Computed values

crystal	space group	method	max. atomic moment [μ_B]	magnetisation μ0M [T]	magnetic energy difference ΔE = E_other − EFM (lowest-energy other order) [meV per magnetic atom]
copper indium vanadium oxide (CuIn3V4O16)	P2/m, #10	r²SCAN+U	1.03	0.00	-4